First-principles data

When a substitutional Ni impurity at the Pd site in LaPd2F8 (C2/m) (site fraction 1/6) is calculated with r²SCAN (remark: doubtful: the cells may be in different spin or electronic states, so their differences needn't come from the stated change), the density of electronic states g(E) within roughly 0.4 eV on either side of the Fermi level is 0.209 states/eV per atom.
We ran BEEF-vdW on Sc substituting for Ti (site 2 of 3) in MgTi5Ni6 (C2/m) (1 in 10) and found that its density of electronic states g(E) within roughly 0.4 eV on either side of the Fermi level is 1.027 states/eV per atom.
We ran SevenNet-0 (machine-learned potential) on a substitutional Te impurity at the S site (site 2 of 3) in wurtzite-stannite Cu2MnSiS4 (site fraction 1/16) and found that its ΔE_sub is 1.21 eV.
When NbMo2(001) (I4/mmm) (4.8 Å thick film) is calculated with HSE, the computed electronic band gap is 0.00 eV.
We ran HSE on the (100) surface of BaFeRhP2 (I-4m2) (5.8 Å film) and found that its E_vac − EF is 3.63 eV.
We ran MS-PBEl on a neutral Ta vacancy (11-fold site) in a sheet of Ta2Te3 (30-atom cell) (remark: doubtful) and found that its E_vac − EF is 4.50 eV.
We ran r²SCAN on a neutral Ge antisite on the As site in Sc10Ge3As3 (P-62m) (32-atom simulation cell) and found that its avg. 1NN radial relaxation around the defect (+ outward, − inward) is -0.005 Å and its maximum atomic displacement in the host lattice is 0.021 Å.
We ran r²SCAN on the (100) surface of CaCuAl (Pnma) (10.5 Å film) and found that its E_vac − EF is 3.91 eV.
When BaCuPS4(100) (I-4) (10.1 Å thick film) is calculated with GGA-PBEsol, the electron affinity is 3.03 eV.
When Ta2Nb2MoSe10 (Cm) is calculated with r2SCAN+rVV10, the density of electronic states g(E) within roughly 0.4 eV on either side of the Fermi level is 0.555 states/eV per atom.
We ran r²SCAN on K5H4F(100) (Immm) (5.9 Å thick film) and found that its electron affinity is 0.45 eV.
When Zr3Ti3Ge2Si(10-10) (P-62m) (12.1 Å thick film) is calculated with GGA-PBEsol, the computed electronic band gap is 0.00 eV.
We ran TM on titanium orthosilicate(100) (P-42_1m) (6.6 Å thick film) and found that its electron affinity is 5.36 eV.
We ran PET-OMat-S (machine-learned potential) on BaRhZn2 (R3m) and found that its bulk modulus K is 46 GPa.
When Cd4MnS4Se(100) (I-4) (18.3 Å thick film) is calculated with r²SCAN, the IP is 5.63 eV.
When MgScZn3 (Cmcm) is calculated with r²SCAN, the density of electronic states g(E) within roughly 0.2 eV on either side of the Fermi level is 0.492 states/eV per atom.